Formula  Symmetry  Theory  N(EF) [per eV per atom]
Co3Pd4  C2/m  r2SCAN  0.68
rock salt AsLa  Fm-3m  r²SCAN+rVV10  0.020